Calculated properties

tetragonal Ni4MgP2 (space group #136) by DFT-r2SCAN -> volume 12.0 Å³/atom